Computed values

With DFT (r2SCAN), we obtain for the (001) surface of Ca2GaPd6 (space group C2/m, #12) (11.7 Å slab) a surface energy per unit area of 1.0 J/m2. With rev-vdW-DF2, we obtain for the (11-20) surface of Ag2LaZn (space group R-3m, #166) (4.6 Å slab) a calculated band gap of 0.0 eV. With hybrid DFT (HSE06), we obtain for the (11-20) surface of C2HfIn2V3 (space group P3m1, #156) (7.6 Å slab) a DOS within ~0.2 eV of E_F of 0.341 states/eV per atom. With HSEsol, we obtain for HgPd5Se (space group P4/mmm, #123) a DOS within ~0.4 eV of E_F of 0.244 states/eV per atom. With PET-OMat-S (machine-learned potential), we obtain for Al3Cu2Rh (space group P-3m1, #164) a G_Hill of 52.42 GPa, a modulus of elasticity (Hill average) of 139.9 GPa, a C11 of 235.2 GPa, a C12 of 110.0 GPa, a C13 of 78.01 GPa and a C33 of 266.2 GPa. Calculations on a neutral Sn vacancy in Sr6Sn2O (space group P21/c) (36-atom cell, from the pure elements) with hybrid DFT (HSE06) (remark: doubtful: it includes the strain energy of another functional's geometry) yield a ΔE_f of 3.8 eV. With r2SCAN+D3(BJ)-ATM+SOC, we obtain for an Y-on-La substitution (Y_La) (next to 3 As and 3 Se) in As4La8PSe3 (space group R-3m, #166) (1 of 16 replaced) (remark: doubtful: it includes the strain energy of another functional's geometry) a substitution energy of 0.3 eV. Calculations on FO4Rb3 (space group I4/mmm, #139) with DFT-PBEsol yield a C33 of 48.10 GPa, a C44 of 5.15 GPa, a Poisson's ratio (Voigt–Reuss–Hill average) of 0.311, a longitudinal sound velocity v_l (polycrystalline) of 3.252 km/s, a polycrystalline transverse sound velocity of 1.702 km/s and a Debye temperature from elastic wave velocities of 209.4 K. Calculations on Ta7Se12 (space group C2/m) with DFT (r2SCAN) yield a DOS within ~0.4 eV of E_F of 0.458 states/eV per atom. Calculations on Ti2W3C2N3 (space group P3m1) with DFT-PBEsol (remark: doubtful) yield a maximum spin magnetic moment on a single atom of 0.114 μ_B. Calculations on Fe substituting for Co in UCoO4 (space group Imma) (1 in 4) with TASK (remark: doubtful: the moment doesn't fit the electron count, so bands are partly filled on this k-mesh) yield a net spin magnetization integrated over the cell of 14.21 μ_B and a maximum spin magnetic moment on a single atom of 4.039 μ_B. Calculations on the (110) surface of CoCu2Pt3 (space group Pmm2, #25) (4.3 Å slab) with hybrid DFT (HSE06) yield a calculated band gap of 0.0 eV. Calculations on the (100) surface of NiTi2Zn5 (space group I4/mmm, #139) (3.8 Å slab) with PBEsol+SOC yield an electron work function of 4.1 eV. With hybrid DFT (HSE06), we obtain for the (001) surface of Cs2ZrCl4Br2 (space group C2/m) (12.2 Å film) an E_vac − E_VBM of 7.3 eV. With DFT (r2SCAN), we obtain for CaLa (space group P4/nmm, #129) (remark: doubtful) an average Fermi velocity of 3.033 10⁵ m/s. Calculations on a Ca-on-La substitution (Ca_La) (14-fold site) in AgLa5Pb3 (space group P63/mcm, #193) (1 of 20 replaced) with DFT-PBEsol yield a DOS within ~0.4 eV of E_F of 0.974 states/eV per atom. Calculations on a neutral Sr antisite on the Mg site (Sr_Mg) (site 2 of 3) in Ca2Mg9Sr (space group R-3m, #166) (vs. pure elements, 48 atoms/cell) with DFT-PBEsol yield a ΔE_f of 0.7 eV. With DFT (r2SCAN), we obtain for an Al-on-Si substitution (Al_Si) (next to 3 Co and 6 Zr) in CoSiZr (space group P21/m, #11) (1 of 12 replaced) (remark: doubtful: the average over energy may be far from the value at the Fermi level itself, and can even change the other way) a DOS within ~0.4 eV of E_F of 0.643 states/eV per atom. Calculations on an Al-on-Si substitution (Al_Si) (site 3 of 3) in C8NbSi7 (space group P-4m2, #115) (1 of 14 replaced) with hybrid DFT (HSE06) yield a DOS within ~0.4 eV of E_F of 0.165 states/eV per atom. With DFT-PBEsol, we obtain for the (001) surface of Ti4Zr (space group I4/m, #87) (8.3 Å slab) a surface energy per unit area of 1.8 J/m2. Calculations on Cu7Pd3 (space group C2/m, #12) with r2SCAN+SOC yield a DOS within ~0.2 eV of E_F of 0.300 states/eV per atom. With PBEsol+DMFT, we obtain for Pt3Rh2 (space group I4/mmm, #139) a largest paramagnetic-state d-shell local moment at long times of 0.223 μ_B, a maximum equal-time d-shell moment of 1.305 μ_B and a mass enhancement factor of 1.142. Calculations on the (110) surface of AlInZr2 (space group Pmmm, #47) (7.5 Å slab) with SG4 yield a DOS within ~0.2 eV of E_F of 0.999 states/eV per atom. Calculations on N4Ta2Zn (space group Fd-3m, #227) with WC yield a formation enthalpy of -0.9 eV/atom.